| Crystal | Symmetry | Theory | States at the Fermi level [per eV per atom] |
|---|---|---|---|
| monoclinic Sr2Ag2Sn3 | C2/m | DFT (r2SCAN) | 0.48 |
| orthorhombic AcMg2Ag | Cmcm | DFT (r2SCAN) | 0.56 |